Calculated properties

CsTaN₂O₈ [C2/m] by r2SCAN meta-GGA (remark: doubtful) => hole mass (harmonic mean over directions) 3.256 m_e